Simulation summary

orthorhombic Ag₂ZnBr₄ [Aem2, no. 39]; HSE; calculated E_g 2.62 eV
CaC2 [P-1]; rVV10; calculated E_g 1.38 eV
tetragonal Cs₃OsS₄ [I4/mmm, no. 139]; HSE (remark: doubtful); calculated E_g 0.39 eV
CdGeCl4 [C2/m]; GW (G₀W₀@HSE06); calculated E_g 4.89 eV
α-O [C2/m], at 3 GPa; HISS; calculated E_g 4.77 eV
monoclinic Ga₂Se₃S₂ [Cm, no. 8]; RS-DDH; calculated E_g 2.68 eV
stannite Cu₂ZnSiTe₄, (110)-plane biaxial strain: +1.5%; evGW0@r2SCAN; calculated E_g 0.66 eV [measured: unstrained Cu2ZnSiTe4 (stannite, I-42m): band gap 1.47 eV (300 K, direct)]
TaRhCoZn [F-43m]; MN12-SX; calculated E_g 0.00 eV
trigonal NaCrS₂ [P-3m1, no. 164]; HISS; calculated E_g 2.93 eV
triclinic Ag₂HgGeSe₂Te₂ [P1, no. 1], P1 ordering, 50% unlike pairs; HSE; calculated E_g 0.23 eV
triclinic IF₃ [P-1, no. 2]; r2SCANh; calculated E_g 2.97 eV
orthorhombic VPd₂ [Immm, no. 71], (010)-plane biaxial strain: +2%; MVS; calculated E_g 0.00 eV
tetragonal UCoSn₅ [P4/mmm, no. 123]; HSE; calculated E_g 0.00 eV
PbZn3Te4 [R3m]; HSE; calculated E_g 1.18 eV
orthorhombic C₆H₃I₃ [P2₁2₁2₁, no. 19], at a pressure of 1.5 GPa; r²SCAN; calculated E_g 3.18 eV
La2Zn5Al3 [P-4m2], at 1.5 GPa; GGA-PBEsol; calculated E_g 0.00 eV